DFT results

- rutile-type tantalum(IV) oxide: RPBE electronic density of states near the Fermi level (within about 0.2 eV) 0.406 states/eV per atom
- ScBN2 (space group Cmm2), on the lattice of AlBN2: LDA electronic density of states near the Fermi level (within about 0.2 eV) 0.205 states/eV per atom, mean Fermi velocity ⟨v_F⟩ 5.126 10⁵ m/s
- Nb2AsP (space group Imm2, #44), -0.75% biaxial strain in the (001) plane: LAK electronic density of states near the Fermi level (within about 0.2 eV) 0.147 states/eV per atom
- Fe5Co3Pt2 (space group P4/mmm): r2SCAN electronic density of states near the Fermi level (within about 0.2 eV) 0.498 states/eV per atom, DOS spin polarization near E_F -49.49 %, maximum site-projected spin moment 3.051 μB
- Pt2PAsSe6 (space group Cm): rev-vdW-DF2 electronic density of states near the Fermi level (within about 0.2 eV) 0.570 states/eV per atom
- SnReS2Se2 (space group P3m1, #156): LDA electronic density of states near the Fermi level (within about 0.2 eV) 0.515 states/eV per atom, DOS spin polarization near E_F 26.81 %, maximum site-projected spin moment 0.637 μB
- CuBi2 (space group I4/mmm), on the lattice of CuIn2: PBE+D3(BJ) electronic density of states near the Fermi level (within about 0.2 eV) 0.506 states/eV per atom, mean Fermi velocity ⟨v_F⟩ 9.942 10⁵ m/s
- CuSbF2Br2 (space group P4mm, #99): PBE+D3(BJ) electronic density of states near the Fermi level (within about 0.2 eV) 0.116 states/eV per atom